Simulation summary

Zr₃GeO (110) surface (Cmcm, orthorhombic), 6.7 Å thick film by SevenNet-0 (machine-learned potential) → surface energy σ 1.43 J/m^2